Computed values

Within r2SCAN+rVV10, a slab model of the cubic ZrO2 (111) surface (Fm-3m, free-standing, 5 cation layers) (at -1.5% biaxial strain, bare, held to its symmetry) (remark: not checked against measurements; keeps its phase only while its symmetry is held; the k-mesh can miss a band edge) is found to have an average ionization potential of the two surfaces of 7.37 eV, a mean electron affinity of the two faces of 3.28 eV and a computed energy band gap (counting any surface states) of 4.09 eV.

a free-standing (-111) film of 6 cation layers cut from monoclinic (P21/c) ZrO2 (bare, doped with 2 Y for Zr and 1 O vacancy per 44 Å² cell, dopants in the outermost cation layer) was studied in one-shot HSE06 on r2SCAN+rVV10 orbitals and geometries (remark: not checked against measurements; the k-mesh can miss a band edge), where its depth of the valence band maximum below the vacuum level of the face near the dopants equals 6.55 eV, its IP (far surface) equals 7.60 eV, its χ (dopant-side surface) equals 1.48 eV, its E_vac − E_CBM at the far surface equals 2.52 eV and its computed energy band gap (counting any surface states) equals 5.07 eV.

a free-standing (-111) film of 6 cation layers cut from monoclinic (P21/c) Hf0.5Zr0.5O2 (Hf and Zr in alternate planes, bare) was studied in one-shot HSE06 on r2SCAN+rVV10 orbitals and geometries (remark: this method missed its lab check; the k-mesh can miss a band edge), where its ionization energy from the bulk VBM averaged over both surfaces equals 7.95 eV.

Within r2SCAN+rVV10, a slab model of the orthorhombic Pbcn HfO2 (110) surface (free-standing, 4 cation layers) (bare slab, Miller indices for a 4.9 × 5.7 × 5.2 Å cell) (remark: the same calculation in HSE06 missed its lab check; the k-mesh can miss a band edge) is found to have an ionization energy from the bulk VBM averaged over both surfaces of 7.07 eV.

a free-standing rock-salt (Fm-3m) MgO(100) slab with 5 cation layers (zero adsorbate coverage) was studied in one-shot HSE06 on r2SCAN+rVV10 orbitals and geometries (remark: this method missed its lab check; the k-mesh can miss a band edge), where its ionization energy from the bulk VBM averaged over both surfaces equals 6.24 eV.

a free-standing (110) film of 7 cation layers cut from rock salt (Fm-3m) ZnO (bare) was studied in r2SCAN+rVV10 (remark: the same calculation in HSE06 missed its lab check; it may have no barrier to the lower form; only metastable; the k-mesh can miss a band edge), where its ionization energy from the bulk VBM averaged over both surfaces equals 5.71 eV.

Within r2SCAN+rVV10, a free-standing (101) film of 6 cation layers cut from anatase (I41/amd) TiO2 (bare) (remark: not checked against measurements; the k-mesh can miss a band edge) is found to have an average ionization potential of the two surfaces of 7.70 eV, a mean electron affinity of the two faces of 5.09 eV and a computed energy band gap (counting any surface states) of 2.60 eV.

an M-phase (P21/c) HfO2 (-111) film with 6 layers of metal ions and vacuum on both sides (bare slab, 1 Ba_Hf + 1 V_O per 44 Å² cell, Ba in the 2nd cation layer) was studied in r2SCAN+rVV10 (remark: not checked against measurements; the k-mesh can miss a band edge), where its depth of the valence band maximum below the vacuum level of the face near the dopants equals 6.21 eV, its IP (far surface) equals 6.83 eV, its χ (dopant-side surface) equals 2.33 eV, its E_vac − E_CBM at the far surface equals 2.95 eV and its computed energy band gap (counting any surface states) equals 3.88 eV.